DFT results

According to r2SCAN+rVV10, the reaction Si-O + HF → Si-F + H-O of one molecule with one Si-O bond in amorphous La2Si2O7 (at one 1.66 Å bond picked as typical, with the attacked Si bonded to 4 O, and the leaving O to 2 Si at an angle of 118° to the bond, in the product) (remark: a learned potential made the glass; other bonds change too; the attacked bond doesn't fully break) has a Si···O separation of the attacked centre and the leaving atom of 1.78 Å, a distance between the attacked Si and the F of the molecule of 1.86 Å, a distance between the F of the molecule and the transferred H of 2.15 Å and a r(leaving O···transferred H) of 1.02 Å.